Calculated properties

Within PBE, TiHfN [Cmmm, No. 65] (-3% (010) biaxial strain, out-of-plane dimension fixed) is found to have a density of states within about 0.2 eV of the Fermi level of 0.456 states/eV per atom, an energy relative to the unstrained cell of 40.62 meV/atom and a mean in-plane stress, positive in tension of -16.50 GPa.